Simulation summary

r2SCAN meta-GGA gives the neutral S vacancy (Vac(S)) in V₇S₈ (P1̄) (site 2i at 0.17 0.55 0.24, S-rich) an unrelaxed E_form of 4.19 eV and a total moment difference (final − initial) of -0.1 Bohr magnetons.